Calculated properties

Q: What does CCSD(T) embedded in MP2 give for the (CH3)(SiH3)PH molecule on a silicon–germanium surface dimer of (100)-oriented silicon strained by −1%?
A: The E_b (intact molecule) is 1.53 eV, the barrier height for hydrogen transfer is 0.724 eV, the binding energy for dissociative adsorption is 2.59 eV and the exothermicity −ΔE of adsorbate dissociation is 1.06 eV.

Q: What does PySCF (PBE-D3) give for the (CH3)2AsH molecule on a silicon–germanium surface dimer of (100)-oriented silicon strained by +2%?
A: The E_b (intact molecule) is 1.32 eV, the barrier height for hydrogen transfer is 0.478 eV, the binding energy for dissociative adsorption is 2.37 eV and the exothermicity −ΔE of adsorbate dissociation is 1.05 eV.

Task: estimate the CCSD(T) embedded in MP2 result for CH3NH2/Si(100) (Si–Si dimer site, strain ε = +1.5%).
Answer: E_b (intact molecule) 1.41 eV, barrier height for hydrogen transfer 0.757 eV, binding energy for dissociative adsorption 2.59 eV and exothermicity −ΔE of adsorbate dissociation 1.18 eV

Q: What does PySCF (PBE-D3) give for CF3PH2 on a Ge–Ge dimer of Ge(100) at +0.5% strain?
A: The E_b (intact molecule) is 0.729 eV, the barrier height for hydrogen transfer is 0.398 eV, the binding energy for dissociative adsorption is 1.96 eV and the exothermicity −ΔE of adsorbate dissociation is 1.23 eV.

Q: What does CCSD(T) embedded in MP2 give for the (CH3)(SiH3)NH molecule on a silicon–germanium surface dimer of (100)-oriented silicon strained by +1%?
A: The E_b (intact molecule) is 1.45 eV, the barrier height for hydrogen transfer is 0.744 eV, the binding energy for dissociative adsorption is 2.56 eV and the exothermicity −ΔE of adsorbate dissociation is 1.12 eV.